Computed values

## otherwise H-terminated Si(110), band of the Si-Cl stretch of Cl bonded to Si (mixed with the motion of the slab's own bonds; one mode per cell) at the reacting site after the step SiHCl3(g) → SiHCl2* + Cl* (at two bonded surface atoms (bare Si and bare Si)), 1.3 nm² surface cell
r²SCAN+rVV10 results
remark: not checked against measurements; this method's intensities are noisy on Si and Ge, and weak ones by twofold or more; the product may have lower forms
IR intensity per cell with the field normal to the surface: 1.9 km/mol

## slab of Ge(001) with an otherwise unterminated 2×1 surface, band of the Ge-H stretch of GeH bonded to three Ge (one mode per cell) at the reacting site before the step I* + H* → HI(g) (at facing atoms of two dimer rows (Ge-I and Ge-H)), 2.6 nm² surface cell
PBEsol results
remark: not checked against measurements
IR intensity per cell with the field normal to the surface: 12 km/mol

## (0001) surface of β-Si₃N₄ bearing 6.0 NH₂ and 6.0 NH per square nanometer, band of the Si-N stretch of NH bonded to Hf and Si (mixed with the motion of the slab's own bonds; one mode per cell) at the reacting site after the step N-H* + Hf(MeCp)2Me(OMe) → N-Hf(MeCp)2(OMe)* + CH4, 1.5 nm² surface cell
rev-vdW-DF2 results
remark: not checked against measurements; the product may have lower forms
IR intensity per cell with the field normal to the surface: 83 km/mol

## bare α-Al2O3(0001), band of the antisymmetric deformation of CH3 bonded to Si (mixed with the antisymmetric deformation of CH3 bonded to N; 6 modes per cell) at the reacting site after the step SiMe3(NMe2) → SiMe3* + NMe2*, 1.4 nm² cell
PBEsol results
remark: not checked against measurements; the product may have lower forms; rough, from few k-points
IR intensity per cell summed over both in-plane directions: 19 km/mol

## low-cristobalite SiO₂(101) (NH₂ coverage: 4.9 nm⁻²), band of the scissor of NH2 bonded to Si (one mode per cell) at the reacting site after the step N-H* + Hf(NEtMe)4 → N-Hf(NEtMe)3* + HNEtMe, 1.6 nm² surface cell
PBEsol results
remark: not checked against measurements; one of several forms of this termination; the product may have lower forms; rough, from few k-points
IR intensity per cell summed over both in-plane directions: 68 km/mol

## AlN(101̄0) with NH₂ and H coadsorbed one per site on all first-layer Al and N atoms respectively, band of the antisymmetric N-C stretch of CH3 bonded to N (mixed with the skeletal bend at Hf bonded to five N; 2 modes per cell) at the reacting site after the step N-H* + Hf(NMe2)4 → N-Hf(NMe2)3* + HNMe2, 0.9 nm² surface cell
PBEsol results
remark: not checked against measurements; the product may have lower forms; rough, from few k-points
IR intensity per cell summed over both in-plane directions: 81 km/mol

## hydroxylated monoclinic HfO₂(001) slab carrying 7.6 bridging OH groups per square nanometer, band of the rock of CH3 bonded to Si (mixed with the antisymmetric Si-C stretch of CH3 bonded to Si; the 3rd highest in wavenumber of 3 such; 2 modes per cell) at the reacting site after the step O-H* + SiMe3(NMe2) → O-SiMe3* + HNMe2, 1.1 nm² surface cell
PBEsol results
remark: not checked against measurements; the product may have lower forms
IR intensity per cell with the field normal to the surface: 0.2 km/mol

## clean Si0.5Ge0.5(001)-2×1, band of the antisymmetric deformation of GeH3 bonded to Si (2 modes per cell) at the reacting site after the step GeH4(g) → GeH3* + H* (at the two atoms of one dimer (bare Si and bare Si)), 2.5 nm² surface cell
PBEsol results
remark: not checked against measurements; the product may have lower forms
IR intensity per cell with the field normal to the surface: 0.9 km/mol

## bare Ru(0001), band of the in-plane vibration of H bonded to three Ru (the higher in wavenumber of 2 such; one mode per cell) at the reacting site before the step OMe* + H* → MeOH (earlier: MeOH dissociates at a bond to H), 1.0 nm² cell
r²SCAN+rVV10 results
remark: not checked against measurements
IR intensity per cell with the field normal to the surface: 0.1 km/mol

## hydroxylated monoclinic ZrO₂(1̄11) slab carrying 4.5 bridging OH groups per square nanometer, band of the bend of OH bonded to two Zr (the lower in wavenumber of 2 such; 2 modes per cell) at the reacting site before the step O-H* + HfCl4 → O-HfCl3* + HCl, 1.3 nm² surface cell
PBEsol results
remark: not checked against measurements; rough, from few k-points
IR intensity per cell summed over both in-plane directions: 220 km/mol